SrAg5In [I-4m2] / HSE06 / calculated E_g 0.00 eV
BaYCuS3 [Cmcm], Zn_Cu center, substitution level 1/6 / HSE06 / calculated maximum gap around the Fermi energy 2.107 eV / calculated electronic gap between occupied and empty levels 0.000 eV
rutile TiO2 [P42/mnm], Se substituting for Ti, 1 in 8 / EV93 / calculated maximum gap around the Fermi energy 1.907 eV / calculated electronic gap between occupied and empty levels 1.907 eV; vs expt.: undoped TiO2 (rutile, P42/mnm): band gap = 2.9 eV (indirect)
Ba3CaRu2O8Cl [Cm], middle pair / r2SCAN (remark: doubtful: the cells may be in different spin or electronic states, so their differences needn't come from the stated change) / pair association energy (negative favors association) -1.961 eV